When substitutional Ge on the Y site (Ge_Y) in cubic Y₂O₃ [Ia3̄, cubic] (Y site with 6 O ligands, mean bond length 2.28 Å, net spin moment 0 μB when the charge is -1 and 1 μB when it is -2, metastable geometry at charge -1) is calculated with r2SCAN (remark: from an extrapolated curve; such values missed their lab check), the relaxation energy (charge -2, from the geometry of charge -1) is 1.51 eV. When a vacancy–Sn defect pair (v_O–Sn_Ga) in β-Ga₂O₃ [C2/m, monoclinic] (on an Ga site with 6 O neighbours (mean 2.00 Å) and an O site with 4 Ga neighbours (mean 2.01 Å), total moment 1 μB at q = +2 and 0 μB at q = +1, metastable geometry at q = +2 and +1) is calculated with DD-r²SCAN (remark: one charge is never the lowest (negative U); the pair isn't bound at some charges; such values missed their lab check), the relaxation energy (charge +2, from the geometry of charge +1) is 1.39 eV, the Huang Rhys factor (charge +2, from the geometry of charge +1) is 50, the effective phonon energy (charge +2, along the +2/+1 configuration coordinate) is 24 meV, the relaxation energy (charge +1, from the geometry of charge +2) is 1.25 eV, the Huang Rhys factor (charge +1, from the geometry of charge +2) is 46 and the effective phonon energy (charge +1, along the +2/+1 configuration coordinate) is 23 meV.